Compound, Symmetry, System, Method, Remark, Result
Mo₃S₃Se₂Te, P3m1, under uniaxial strain of +0.8% in the [1-100] direction, r2SCAN+D3(BJ), -, cell length a 3.291 Å; unit cell dimension c 19.20 Å; crystal density 6.202 g/cm3; average nearest-neighbor distance ⟨dNN⟩ 2.482 Å; shortest S–X distance (X in the first shell) 2.406 Å; distance from S to its farthest first-shell neighbor 2.434 Å
DyIrSi₃, I4mm, -, DFT (r2SCAN), -, magnetic moment per atom 0.93 μB per atom
LaTiN₂, R-3m, -, DFT (PBEsol), -, Debye characteristic temperature from elastic data 579.7 K
double perovskite MgLa₂GeO₆, -, under an applied pressure of 15 GPa, PBE0, without LO-TO splitting, highest Γ-point phonon frequency 822 cm⁻¹
ScTa2Fe3, P4/mmm, -, DFT (r2SCAN), -, N(E) within ~0.4 eV of EF 0.607 states/eV per atom; spin polarization around the Fermi energy 40.13 %; maximum zone-centre phonon frequency ω_max of the modelled cell 289.8 cm⁻¹; maximum local spin moment 1.308 Bohr magnetons
TaMo₃CN, Cm, -, HSEsol+SOC, -, calculated energy band gap 0.00 eV
LiTiRhPb, F-43m, -, rMS-RPBEl, doubtful, electron band mass 7.74 m0
RbNaLiP, R3m, -, DFT (PBEsol), -, elastic constant C44 4.54 GPa; Poisson's ratio (Hill) 0.262; longitudinal sound velocity vl (polycrystalline) 3.710 km/s; polycrystalline transverse sound velocity 2.108 km/s; Debye characteristic temperature from elastic data 230.2 K